Computed values

compound & case & theory & d_Ti-N (new bond, final state) [angstrom] \\
\hline
NH$_2$/NH-terminated β-Si$_3$N$_4$(0001) (6.0 NH$_2$ nm⁻², 6.0 NH nm⁻²) & reaction N-H* + Ti(NMe2)4 → N-Ti(NMe2)3* + HNMe2 (first ligand exchange), 1.50 nm² slab cell & r²SCAN+rVV10 & 1.93 \\